Computed values

With DFT (PBEsol), we obtain for a (110) film of Ba2ZnIn (about 14 Å thick, with Y for the outermost Ba) a mean distance to the nearest neighbour of 3.240 Å, a height between the outermost atoms of 11.32 Å and a distance from a replaced site to the nearest atom of the rest of the film of 2.960 Å.
With MACE-MPA-0 (machine-learned potential), we obtain for Ni4Co2AuIn3 (Pm) a volume of 16.0 Å³/atom.
Calculations on the (110) Rh2CuAl3 surface (P4/mmm) (8.3 Å thick layer) with vdW-DF-cx yield a density of states within about 0.2 eV of the Fermi level of 0.496 states/eV per atom.
With optB86b-vdW, we obtain for a neutral Rh monovacancy in RuRh2 (I4/mmm) (27-atom supercell, Ru-rich conditions) (remark: doubtful: it includes the strain energy of another functional's geometry) a formation energy of 2.68 eV.
With MACE-MPA-0 (machine-learned potential), we obtain for I substituting for Se (site 2 of 3) in Mg2CdSe3 (Cc) (1 in 18) a substitution energy of 0.93 eV.
With r2SCAN meta-GGA, we obtain for the (110) Mg4AgIn5 surface (P4/mmm) (9.1 Å thick layer) (remark: doubtful) a density of states within about 0.2 eV of the Fermi level of 0.477 states/eV per atom.
With PET-OMat-S (machine-learned potential), we obtain for Al3InGa4P6Sb2 (Pm) a bulk modulus of 64 GPa.
Calculations on the (100) TaCo2Al5 surface (I4/mmm) (5.8 Å thick layer) with r²SCAN+rVV10 yield a surface energy of 2.40 J/m2.
With DFT (PBEsol), we obtain for Ca6AgGa5 (Cmmm) a density of states within about 0.4 eV of the Fermi level of 0.478 states/eV per atom.
Calculations on a neutral Sr interstitial in Sr3Pd4Sb4 (Immm) (33-atom cell, from the pure elements) with DFT (PBEsol) yield a formation energy of 1.06 eV.
With r²SCAN+rVV10, we obtain for neutral O in an interstitial position in ZrTi2Sn2S10 (P3m1) (45-atom supercell, elemental reference states) a formation energy of -1.01 eV.
With HSE06 hybrid DFT, we obtain for Y4Au5In (P4/mmm) a density of states within about 0.2 eV of the Fermi level of 0.484 states/eV per atom.
Calculations on the (11-20) surface of PtAuBi2 (R-3m) (6.0 Å film) with PET-OMAD-S (machine-learned potential) yield a surface energy of 0.62 J/m2.
Calculations on V3Fe2 (P4/mmm) with DFT (PBEsol) (remark: without LO-TO splitting) yield a highest zone-center phonon of 331 cm-1.
Calculations on the (110) Ag4Cu surface (Pmmm) (9.1 Å thick layer) with r²SCAN+SOC (remark: doubtful) yield a density of states within about 0.2 eV of the Fermi level of 0.340 states/eV per atom.
Calculations on Nb substituting for W (site 3 of 4) in W2TiMoSi4 (Pmm2) (1 in 8) with MGGAC yield a density of states within about 0.4 eV of the Fermi level of 0.436 states/eV per atom.